Simulation summary

Task: estimate the transition-state theory on HSE06-D3(BJ)//r2SCAN+rVV10 result for the reaction [C4H9O3P]H* + MoF6 → [C4H9O3P]MoF5* + HF at a full inhibitor layer of butylphosphonic acid (bound by BuPO3H2 + OH* → PC4H10O3* + H2O; 3.4 per nm²) on a-SiO2 slab with 4.1 surface OH per nm² (1.45 nm² cell, gas at 10 Pa) (remark: not checked against measurements; from a constrained structure, not a true saddle; one patch of a glass that a learned potential made; the products lie above the transition state; the slab has a lower form; the top may be a constrained point on the way into the layer; with estimated vibrations).
Answer: log10(net TOF / s⁻¹) at 250 °C, without competing reactions -3.0, log10(net TOF / s⁻¹) at 400 °C, without competing reactions -2.1 and log10(net TOF / s⁻¹) at 550 °C, without competing reactions -1.5